DFT results

Formula & System & Functional & Remark & O 1s core-level binding energy shift relative to the O average in the defect-free film [eV] \\
\hline
a-InGaZnO4 & O atom (neighbours Zn at 2.02 Å (which has 3 O), Zn at 2.03 Å (4 O), In at 2.16 Å (6 O), In at 2.17 Å (6 O); 2.52 Å from the defect) at an O vacancy (charge 0; the missing O was bonded to 1 Ga and 2 Zn; nearest metals Ga at 1.5 Å, Zn at 1.5 Å, Zn at 2.2 Å, Ga at 3.2 Å and Ga at 3.6 Å) & r²SCAN ΔSCF & not checked against measurements; a learned potential made the glass & -0.47 \\